Relaxed structures from a DFT study of BCl3 adsorbed on GaAs(100)-(2×2), ending in As dimers with one H each

They can include metastable forms and reference structures, such as a clean host or a free molecule. Learned potentials proposed many of the starting structures, and made any amorphous part.

A slab (As40BCl3Ga32H8), relaxed in r2SCAN+rVV10 with the first 36 atoms held:
84
Lattice="11.2952 0 0 0 11.2952 0 0 0 35" pbc="T T F"
H 3.93 3.989 5
H 10.189 4.482 5
H 9.578 9.637 5
H 4.541 10.13 5
As 6.582 0.918 6.049
As 1.889 1.906 6.049
As 0.935 6.565 6.049
As 7.537 7.554 6.049
As 3.645 3.647 6.444
As 10.473 4.824 6.444
As 9.293 9.295 6.444
As 4.826 10.472 6.444
Ga 2.819 0.202 7.573
Ga 5.653 2.621 7.573
Ga 0.199 2.83 7.589
Ga 2.625 5.642 7.589
Ga 8.466 5.85 7.573
Ga 0.005 8.269 7.573
Ga 5.846 8.477 7.589
Ga 8.273 11.289 7.589
As 9.883 1.412 8.899
As 7.059 4.236 8.864
As 4.236 7.059 8.899
As 1.412 9.883 8.864
As 4.236 1.412 9.125
As 9.883 7.059 9.125
As 1.412 4.236 9.158
As 7.059 9.883 9.158
Ga 0 0 10.434
Ga 5.648 0 10.434
Ga 2.824 2.824 10.434
Ga 8.471 2.824 10.434
Ga 0 5.648 10.434
Ga 5.648 5.648 10.434
Ga 2.824 8.471 10.434
Ga 8.471 8.471 10.434
As 7.021 1.46 11.846
As 4.287 4.194 11.839
As 9.832 4.277 11.843
As 1.37 7.113 11.844
As 9.934 9.841 11.842
As 4.185 9.924 11.841
As 1.453 1.362 11.856
As 7.1 7.011 11.858
Ga 8.486 0.001 13.114
Ga 11.275 2.819 13.12
Ga 2.849 5.665 13.104
Ga 5.626 8.47 13.125
Ga 5.658 2.845 13.389
Ga 8.47 5.62 13.407
Ga 0.002 8.488 13.396
Ga 2.822 11.271 13.401
As 1.409 4.26 14.429
As 9.873 1.41 14.483
As 4.233 7.061 14.486
As 7.051 9.893 14.454
As 4.26 1.4 14.855
As 7.056 4.228 14.905
As 9.887 7.062 14.872
As 1.427 9.855 14.902
Ga 2.699 2.937 16.003
Ga 11.19 0.118 16.063
Ga 8.476 2.565 16.112
Ga 0.254 5.632 16.082
Ga 5.622 5.886 16.1
Ga 2.866 8.218 16.135
Ga 8.222 8.495 16.067
Ga 5.878 11.251 16.112
As 10.434 3.682 17.22
As 0.9 1.957 17.337
As 3.66 4.84 17.253
As 4.84 9.276 17.256
As 9.252 10.449 17.259
As 6.586 7.543 17.63
As 7.535 0.909 17.666
As 1.901 6.55 17.665
H 10.255 3.908 18.702
H 3.951 4.423 18.671
H 4.535 9.6 18.696
H 9.623 10.121 18.681
Cl 3.33 0.995 18.936
B 1.613 1.623 19.32
Cl 0.579 0.356 20.118
Cl 1.636 3.221 20.194

A slab (As40BCl3Ga32H8), relaxed in r2SCAN+rVV10 with the first 36 atoms held:
84
Lattice="11.2952 0 0 0 11.2952 0 0 0 35" pbc="T T F"
H 3.93 3.989 5
H 10.189 4.482 5
H 9.578 9.637 5
H 4.541 10.13 5
As 6.582 0.918 6.049
As 1.889 1.906 6.049
As 0.935 6.565 6.049
As 7.537 7.554 6.049
As 3.645 3.647 6.444
As 10.473 4.824 6.444
As 9.293 9.295 6.444
As 4.826 10.472 6.444
Ga 2.819 0.202 7.573
Ga 5.653 2.621 7.573
Ga 0.199 2.83 7.589
Ga 2.625 5.642 7.589
Ga 8.466 5.85 7.573
Ga 0.005 8.269 7.573
Ga 5.846 8.477 7.589
Ga 8.273 11.289 7.589
As 9.883 1.412 8.899
As 7.059 4.236 8.864
As 4.236 7.059 8.899
As 1.412 9.883 8.864
As 4.236 1.412 9.125
As 9.883 7.059 9.125
As 1.412 4.236 9.158
As 7.059 9.883 9.158
Ga 0 0 10.434
Ga 5.648 0 10.434
Ga 2.824 2.824 10.434
Ga 8.471 2.824 10.434
Ga 0 5.648 10.434
Ga 5.648 5.648 10.434
Ga 2.824 8.471 10.434
Ga 8.471 8.471 10.434
As 1.453 1.363 11.843
As 4.29 4.191 11.843
As 9.83 4.277 11.842
As 7.098 7.011 11.843
As 9.932 9.844 11.84
As 4.186 9.928 11.843
As 7.019 1.461 11.86
As 1.372 7.108 11.854
Ga 8.494 0.003 13.128
Ga 11.269 2.806 13.108
Ga 2.847 5.651 13.115
Ga 5.638 8.472 13.112
Ga 5.65 2.849 13.412
Ga 8.45 5.622 13.391
Ga 0.002 8.495 13.394
Ga 2.823 11.288 13.394
As 1.417 4.215 14.429
As 9.89 1.406 14.494
As 4.252 7.057 14.473
As 7.069 9.874 14.456
As 9.851 7.07 14.842
As 4.235 1.416 14.884
As 7.056 4.239 14.922
As 1.399 9.915 14.886
Ga 0.11 5.535 15.992
Ga 2.93 8.361 16.034
Ga 11.258 0.235 16.138
Ga 8.498 2.575 16.109
Ga 2.567 2.85 16.091
Ga 5.625 5.908 16.125
Ga 8.244 8.51 16.109
Ga 5.901 11.268 16.076
As 10.471 3.62 17.253
As 3.633 4.831 17.256
As 1.875 6.575 17.317
As 4.863 9.309 17.252
As 9.292 10.469 17.26
As 7.546 0.91 17.641
As 0.929 1.905 17.662
As 6.585 7.563 17.663
H 10.187 4.035 18.673
H 3.81 4.613 18.739
H 4.483 9.628 18.674
H 9.608 10.129 18.693
Cl 10.519 7.112 18.931
B 1.059 7.29 19.186
Cl 1.503 9.082 19.233
Cl 1.695 6.322 20.568

A slab (As40BCl3Ga32H8), relaxed in r2SCAN+rVV10 with the first 36 atoms held:
84
Lattice="11.2952 0 0 0 11.2952 0 0 0 35" pbc="T T F"
H 3.93 3.989 5
H 10.189 4.482 5
H 9.578 9.637 5
H 4.541 10.13 5
As 6.582 0.918 6.049
As 1.889 1.906 6.049
As 0.935 6.565 6.049
As 7.537 7.554 6.049
As 3.645 3.647 6.444
As 10.473 4.824 6.444
As 9.293 9.295 6.444
As 4.826 10.472 6.444
Ga 2.819 0.202 7.573
Ga 5.653 2.621 7.573
Ga 0.199 2.83 7.589
Ga 2.625 5.642 7.589
Ga 8.466 5.85 7.573
Ga 0.005 8.269 7.573
Ga 5.846 8.477 7.589
Ga 8.273 11.289 7.589
As 9.883 1.412 8.899
As 7.059 4.236 8.864
As 4.236 7.059 8.899
As 1.412 9.883 8.864
As 4.236 1.412 9.125
As 9.883 7.059 9.125
As 1.412 4.236 9.158
As 7.059 9.883 9.158
Ga 0 0 10.434
Ga 5.648 0 10.434
Ga 2.824 2.824 10.434
Ga 8.471 2.824 10.434
Ga 0 5.648 10.434
Ga 5.648 5.648 10.434
Ga 2.824 8.471 10.434
Ga 8.471 8.471 10.434
As 7.021 1.46 11.846
As 4.287 4.194 11.839
As 9.832 4.277 11.843
As 1.37 7.113 11.844
As 9.934 9.841 11.842
As 4.186 9.924 11.841
As 1.453 1.362 11.856
As 7.101 7.01 11.858
Ga 8.486 0.001 13.115
Ga 11.275 2.819 13.119
Ga 2.849 5.665 13.104
Ga 5.626 8.47 13.125
Ga 5.659 2.845 13.389
Ga 8.47 5.62 13.407
Ga 0.002 8.488 13.395
Ga 2.822 11.271 13.4
As 1.409 4.26 14.428
As 9.874 1.41 14.483
As 4.234 7.061 14.487
As 7.051 9.893 14.454
As 4.261 1.401 14.854
As 7.056 4.228 14.906
As 9.887 7.061 14.873
As 1.428 9.855 14.901
Ga 2.7 2.937 16.002
Ga 11.191 0.117 16.062
Ga 8.477 2.565 16.113
Ga 0.254 5.632 16.082
Ga 5.622 5.886 16.102
Ga 2.867 8.219 16.135
Ga 8.222 8.495 16.068
Ga 5.877 11.251 16.111
As 10.437 3.68 17.222
As 0.903 1.955 17.336
As 3.659 4.84 17.254
As 4.84 9.277 17.256
As 9.253 10.45 17.259
As 6.585 7.543 17.631
As 7.535 0.909 17.666
As 1.901 6.551 17.664
H 10.258 3.907 18.703
H 3.947 4.421 18.672
H 4.535 9.603 18.695
H 9.623 10.123 18.682
Cl 3.361 1.028 18.919
B 1.632 1.617 19.313
Cl 0.63 0.319 20.103
Cl 1.627 3.207 20.202

A slab (As40BCl3Ga32H8), relaxed in r2SCAN+rVV10 with the first 36 atoms held:
84
Lattice="11.2952 0 0 0 11.2952 0 0 0 35" pbc="T T F"
H 3.93 3.989 5
H 10.189 4.482 5
H 9.578 9.637 5
H 4.541 10.13 5
As 6.582 0.918 6.049
As 1.889 1.906 6.049
As 0.935 6.565 6.049
As 7.537 7.554 6.049
As 3.645 3.647 6.444
As 10.473 4.824 6.444
As 9.293 9.295 6.444
As 4.826 10.472 6.444
Ga 2.819 0.202 7.573
Ga 5.653 2.621 7.573
Ga 0.199 2.83 7.589
Ga 2.625 5.642 7.589
Ga 8.466 5.85 7.573
Ga 0.005 8.269 7.573
Ga 5.846 8.477 7.589
Ga 8.273 11.289 7.589
As 9.883 1.412 8.899
As 7.059 4.236 8.864
As 4.236 7.059 8.899
As 1.412 9.883 8.864
As 4.236 1.412 9.125
As 9.883 7.059 9.125
As 1.412 4.236 9.158
As 7.059 9.883 9.158
Ga 0 0 10.434
Ga 5.648 0 10.434
Ga 2.824 2.824 10.434
Ga 8.471 2.824 10.434
Ga 0 5.648 10.434
Ga 5.648 5.648 10.434
Ga 2.824 8.471 10.434
Ga 8.471 8.471 10.434
As 1.454 1.359 11.844
As 4.287 4.195 11.843
As 9.832 4.278 11.839
As 7.098 7.011 11.846
As 9.934 9.842 11.841
As 4.185 9.926 11.842
As 7.019 1.461 11.858
As 1.371 7.11 11.856
Ga 8.493 0.001 13.124
Ga 11.27 2.806 13.104
Ga 2.844 5.653 13.12
Ga 5.633 8.471 13.114
Ga 5.649 2.851 13.407
Ga 8.461 5.627 13.389
Ga 0.002 8.495 13.401
Ga 2.821 11.278 13.395
As 1.415 4.212 14.429
As 9.886 1.41 14.486
As 4.246 7.061 14.483
As 7.068 9.874 14.454
As 4.232 1.409 14.872
As 7.063 4.244 14.905
As 9.859 7.071 14.856
As 1.396 9.911 14.903
Ga 0.126 5.534 16.004
Ga 11.252 0.253 16.135
Ga 8.497 2.586 16.099
Ga 2.57 2.839 16.082
Ga 5.643 5.906 16.112
Ga 2.929 8.353 16.063
Ga 8.241 8.516 16.112
Ga 5.897 11.272 16.066
As 3.686 4.788 17.22
As 10.458 3.631 17.252
As 1.925 6.513 17.338
As 4.867 9.318 17.258
As 9.278 10.491 17.256
As 7.532 0.929 17.629
As 0.922 1.922 17.665
As 6.584 7.563 17.666
H 10.165 4.048 18.67
H 3.865 4.562 18.701
H 4.497 9.646 18.681
H 9.582 10.168 18.696
Cl 10.81 7.501 18.946
B 1.222 6.845 19.324
Cl 2.279 8.088 20.13
Cl 1.177 5.241 20.186
